DFT results

Formula & System & Theory & Remark & Greatest force pulling the departing fragment back [eV/Å] & Rise of the departing fragment at the peak restoring force [Å] \\
\hline
initially bare amorphous InGaZnO$_4$, with O replaced by 2 F at 0.9 per nm² & recoil ejection of GaF from the surface, kick along the outward normal to the group GaF as a whole with ligands that it shared with its neighbours, which has 3 Ga-O, 1 Ga-F and 1 F-In bonds to the surface and whose Ga lies 1.48 Å below the highest atom, 1.16 nm² cell at 0 K, one trajectory after a recoil of 17.18 eV, the departing fragment being the kicked atoms with any ligands that hung on them, less any that have broken away & r²SCAN molecular dynamics & a learned potential made the glass & 5.33 & 2.48 \\